{"compound": "TaVWN3", "space_group": "#174", "system": "Nb atom occupying a Ta lattice site, with 16.7% niobium", "method": "r2SCAN meta-GGA", "D(E) averaged from about 0.4 eV below to about 0.4 eV above EF [states/eV per atom]": 0.524}